Within r²SCAN, Tm2InTe (R-3m, No. 166) is found to have a ΔH_f of -0.95 eV/atom.

Within r²SCAN, Y3Cu2Ga9 (Immm, No. 71) is found to have a ΔH_f of -0.54 eV/atom.

Pt3B (P6322, No. 182) was studied in r²SCAN, where its ΔH_f equals -0.19 eV/atom.

Zr27PTe26 (P-6m2, No. 187) was studied in r²SCAN, where its ΔH_f equals -1.05 eV/atom.

Within r²SCAN, Bi7CrRu16O48 (P-31m, No. 162) is found to have a ΔH_f of -1.19 eV/atom.

Within r2SCAN+rVV10, Y9Sb5O5 (P4/n, No. 85) is found to have a ΔH_f of -2.48 eV/atom.

Hg2Cd (I4/mmm, No. 139) was studied in r²SCAN, where its ΔH_f equals 0.01 eV/atom.

Within PBE0, Zr7Nb(P2O7)8 (P-1, No. 2) is found to have a ΔH_f of -2.75 eV/atom.

Al7IrW12O48 (P1, No. 1) was studied in r²SCAN, where its ΔH_f equals -2.49 eV/atom.

Within r²SCAN, La2AlTe (Cmcm, No. 63) is found to have a ΔH_f of -1.12 eV/atom.

Within r2SCAN+rVV10, V2P4S13 (P-1, No. 2) is found to have a ΔH_f of -0.52 eV/atom.

Within r²SCAN, FeCoAl2 (P4/mmm, No. 123) is found to have a ΔH_f of -0.35 eV/atom.